* CaZrO3(010) (Pnma) with an Ir3Si4(100) (Pnma) overlayer: r²SCAN+rVV10 with HSE06 band edges (remark: this method failed a lab check: a barrier's change between two metals on one substrate) electron barrier 1.73 eV, hole barrier 3.90 eV
* RbSmO2(10-14) (R-3m) covered by CuGaSe2(110) (I-42d): r²SCAN+rVV10 with HSE06 band edges (remark: 4f levels left out) valence offset (film less substrate) 1.18 eV, conduction offset (film less substrate) -2.34 eV
* AlAs/Al0.8125Ga0.1875As0.625Sb0.375 on GaAs(001): HSE06 + SOC electron barrier from the first layer into the second 0.0763 eV, hole barrier from the first layer into the second -0.813 eV, theoretical first layer's gap 1.97 eV, theoretical second layer's gap 1.23 eV
* SrY2O4(100) (Pnma) with a Nb4O5(201) (P4_2/nmc) overlayer: r²SCAN+rVV10 with HSE06 band edges (remark: this method failed a lab check: a barrier's change between two metals on one substrate) electron barrier 2.07 eV, hole barrier 3.23 eV